Computed values

formula  symmetry  theory  result
ZrCu3  Pmmn, No. 59  r²SCAN  spin polarisation of the current, negative for the minority spin 0.00 %; lowest plasma frequency of any direction 3.40 eV; highest plasma frequency of any direction 4.81 eV; resistivity times mean free path 12.2 10⁻¹⁶ Ω m²; resistivity times mean free path, along the best axis 9.0 10⁻¹⁶ Ω m²; resistivity times mean free path, along the worst axis 17.5 10⁻¹⁶ Ω m²
SrCa2Rh  Cmcm  r²SCAN  spin polarisation of the current, negative for the minority spin 0.00 %; lowest plasma frequency of any direction 2.87 eV; highest plasma frequency of any direction 3.14 eV; resistivity times mean free path 24.9 10⁻¹⁶ Ω m²; resistivity times mean free path, along the best axis 23.0 10⁻¹⁶ Ω m²; resistivity times mean free path, along the worst axis 27.2 10⁻¹⁶ Ω m²
Y5AlTe4  I4/m, No. 87  r²SCAN  spin polarisation of the current, negative for the minority spin 0.00 %; lowest plasma frequency of any direction 3.22 eV; highest plasma frequency of any direction 3.82 eV; resistivity times mean free path 25.8 10⁻¹⁶ Ω m²; resistivity times mean free path, along the best axis 21.2 10⁻¹⁶ Ω m²; resistivity times mean free path, along the worst axis 28.9 10⁻¹⁶ Ω m²
Y2PdSe  R-3m  r2SCAN+rVV10  spin polarisation of the current, negative for the minority spin 0.00 %; root-mean-square Fermi velocity 3.74 10⁵ m/s; lowest plasma frequency of any direction 3.21 eV; resistivity times mean free path 18.6 10⁻¹⁶ Ω m²; resistivity times mean free path, along the best axis 18.5 10⁻¹⁶ Ω m²; resistivity times mean free path, along the worst axis 18.7 10⁻¹⁶ Ω m²
VWB2  Amm2  r²SCAN  spin polarisation of the current, negative for the minority spin 0.00 %; lowest plasma frequency of any direction 4.93 eV; highest plasma frequency of any direction 6.20 eV; resistivity times mean free path 8.7 10⁻¹⁶ Ω m²; resistivity times mean free path, along the best axis 7.5 10⁻¹⁶ Ω m²; resistivity times mean free path, along the worst axis 11.5 10⁻¹⁶ Ω m²
Mg3Zr3N  Fd-3m, No. 227  r²SCAN  spin polarisation of the current, negative for the minority spin 5 %; lowest plasma frequency of any direction 1.62 eV; highest plasma frequency of any direction 1.62 eV; resistivity times mean free path 36.0 10⁻¹⁶ Ω m²; resistivity times mean free path, along the best axis 36.0 10⁻¹⁶ Ω m²; resistivity times mean free path, along the worst axis 36.0 10⁻¹⁶ Ω m²
hafnium(IV) telluride  P-3m1, No. 164  r²SCAN  spin polarisation of the current, negative for the minority spin 0.00 %; lowest plasma frequency of any direction 0.91 eV; highest plasma frequency of any direction 2.10 eV; resistivity times mean free path 73.0 10⁻¹⁶ Ω m²; resistivity times mean free path, along the best axis 55.0 10⁻¹⁶ Ω m²; resistivity times mean free path, along the worst axis 210.2 10⁻¹⁶ Ω m²
Cs2HgAsBr6  Fm-3m, No. 225  r2SCAN+rVV10  spin polarisation of the current, negative for the minority spin 0.00 %; root-mean-square Fermi velocity 7.23 10⁵ m/s; lowest plasma frequency of any direction 2.74 eV; resistivity times mean free path 48.6 10⁻¹⁶ Ω m²; resistivity times mean free path, along the best axis 48.6 10⁻¹⁶ Ω m²; resistivity times mean free path, along the worst axis 48.6 10⁻¹⁶ Ω m²
Y4GeTe3  Cmmm, No. 65  r²SCAN  spin polarisation of the current, negative for the minority spin 0.00 %; lowest plasma frequency of any direction 3.29 eV; highest plasma frequency of any direction 3.49 eV; resistivity times mean free path 25.8 10⁻¹⁶ Ω m²; resistivity times mean free path, along the best axis 24.7 10⁻¹⁶ Ω m²; resistivity times mean free path, along the worst axis 26.4 10⁻¹⁶ Ω m²
Ag4Zn3Al2  P-1, No. 2  r²SCAN  spin polarisation of the current, negative for the minority spin 0.00 %; lowest plasma frequency of any direction 6.34 eV; highest plasma frequency of any direction 7.36 eV; resistivity times mean free path 12.9 10⁻¹⁶ Ω m²; resistivity times mean free path, along the best axis 11.9 10⁻¹⁶ Ω m²; resistivity times mean free path, along the worst axis 14.3 10⁻¹⁶ Ω m²
orthorhombic ruthenium diboride  -  r²SCAN  spin polarisation of the current, negative for the minority spin 0.00 %; lowest plasma frequency of any direction 3.25 eV; highest plasma frequency of any direction 4.31 eV; resistivity times mean free path 19.6 10⁻¹⁶ Ω m²; resistivity times mean free path, along the best axis 13.7 10⁻¹⁶ Ω m²; resistivity times mean free path, along the worst axis 26.3 10⁻¹⁶ Ω m²
Ti4V3  R-3m, No. 166  r²SCAN  spin polarisation of the current, negative for the minority spin 0.00 %; lowest plasma frequency of any direction 2.40 eV; highest plasma frequency of any direction 2.83 eV; resistivity times mean free path 17.2 10⁻¹⁶ Ω m²; resistivity times mean free path, along the best axis 15.2 10⁻¹⁶ Ω m²; resistivity times mean free path, along the worst axis 23.3 10⁻¹⁶ Ω m²
Na3Sr3Zn  Imm2, No. 44  r²SCAN  spin polarisation of the current, negative for the minority spin 0.00 %; lowest plasma frequency of any direction 3.08 eV; highest plasma frequency of any direction 3.85 eV; resistivity times mean free path 22.4 10⁻¹⁶ Ω m²; resistivity times mean free path, along the best axis 18.6 10⁻¹⁶ Ω m²; resistivity times mean free path, along the worst axis 25.4 10⁻¹⁶ Ω m²
Ni2Se3  P-31c, No. 163  r2SCAN+rVV10  spin polarisation of the current, negative for the minority spin 10 %; root-mean-square Fermi velocity 3.31 10⁵ m/s; lowest plasma frequency of any direction 2.40 eV; resistivity times mean free path 26.1 10⁻¹⁶ Ω m²; resistivity times mean free path, along the best axis 19.3 10⁻¹⁶ Ω m²; resistivity times mean free path, along the worst axis 31.6 10⁻¹⁶ Ω m²
ScAl2Ge2  P-3m1, No. 164  r²SCAN  spin polarisation of the current, negative for the minority spin 0.00 %; lowest plasma frequency of any direction 1.49 eV; highest plasma frequency of any direction 5.42 eV; resistivity times mean free path 17.0 10⁻¹⁶ Ω m²; resistivity times mean free path, along the best axis 11.9 10⁻¹⁶ Ω m²; resistivity times mean free path, along the worst axis 111.1 10⁻¹⁶ Ω m²
Pt2InTe3  P-3m1  r2SCAN+rVV10  spin polarisation of the current, negative for the minority spin 0.00 %; root-mean-square Fermi velocity 5.65 10⁵ m/s; lowest plasma frequency of any direction 2.46 eV; resistivity times mean free path 33.8 10⁻¹⁶ Ω m²; resistivity times mean free path, along the best axis 29.1 10⁻¹⁶ Ω m²; resistivity times mean free path, along the worst axis 50.1 10⁻¹⁶ Ω m²
Pb2P3O10  Cm  r²SCAN  spin polarisation of the current, negative for the minority spin 0.00 %; lowest plasma frequency of any direction 1.07 eV; highest plasma frequency of any direction 1.88 eV; resistivity times mean free path 44.1 10⁻¹⁶ Ω m²; resistivity times mean free path, along the best axis 26.9 10⁻¹⁶ Ω m²; resistivity times mean free path, along the worst axis 74.6 10⁻¹⁶ Ω m²
WC-type vanadium mononitride  P-6m2, No. 187  r²SCAN  spin polarisation of the current, negative for the minority spin 0.00 %; lowest plasma frequency of any direction 1.49 eV; highest plasma frequency of any direction 1.69 eV; resistivity times mean free path 62.5 10⁻¹⁶ Ω m²; resistivity times mean free path, along the best axis 57.5 10⁻¹⁶ Ω m²; resistivity times mean free path, along the worst axis 75.7 10⁻¹⁶ Ω m²
Zr3TaC4  Pm-3m  r²SCAN  spin polarisation of the current, negative for the minority spin 0.00 %; lowest plasma frequency of any direction 5.03 eV; highest plasma frequency of any direction 5.03 eV; resistivity times mean free path 15.4 10⁻¹⁶ Ω m²; resistivity times mean free path, along the best axis 15.4 10⁻¹⁶ Ω m²; resistivity times mean free path, along the worst axis 15.4 10⁻¹⁶ Ω m²
hafnium indium carbide MAX phase  -  r²SCAN  spin polarisation of the current, negative for the minority spin 0.00 %; lowest plasma frequency of any direction 2.07 eV; highest plasma frequency of any direction 4.94 eV; resistivity times mean free path 20.3 10⁻¹⁶ Ω m²; resistivity times mean free path, along the best axis 15.1 10⁻¹⁶ Ω m²; resistivity times mean free path, along the worst axis 67.7 10⁻¹⁶ Ω m²
Ti4Ta3Ni  Im-3m  r²SCAN  spin polarisation of the current, negative for the minority spin 0.00 %; lowest plasma frequency of any direction 5.21 eV; highest plasma frequency of any direction 5.21 eV; resistivity times mean free path 7.1 10⁻¹⁶ Ω m²; resistivity times mean free path, along the best axis 7.1 10⁻¹⁶ Ω m²; resistivity times mean free path, along the worst axis 7.1 10⁻¹⁶ Ω m²
1T-silicon ditelluride  -  r2SCAN+D4  spin polarisation of the current, negative for the minority spin 0.00 %; root-mean-square Fermi velocity 4.79 10⁵ m/s; plasma frequency along a 3.98 eV; plasma frequency along b 3.98 eV; plasma frequency along c 1.55 eV; lowest plasma frequency of any direction 1.55 eV
La5Sb4Te  Immm, No. 71  r2SCAN+rVV10  spin polarisation of the current, negative for the minority spin 0.00 %; root-mean-square Fermi velocity 6.15 10⁵ m/s; lowest plasma frequency of any direction 2.52 eV; resistivity times mean free path 42.5 10⁻¹⁶ Ω m²; resistivity times mean free path, along the best axis 37.4 10⁻¹⁶ Ω m²; resistivity times mean free path, along the worst axis 48.9 10⁻¹⁶ Ω m²
HfNiAg  I4mm, No. 107  r²SCAN  spin polarisation of the current, negative for the minority spin 0.00 %; lowest plasma frequency of any direction 3.31 eV; highest plasma frequency of any direction 4.58 eV; resistivity times mean free path 16.0 10⁻¹⁶ Ω m²; resistivity times mean free path, along the best axis 14.2 10⁻¹⁶ Ω m²; resistivity times mean free path, along the worst axis 21.3 10⁻¹⁶ Ω m²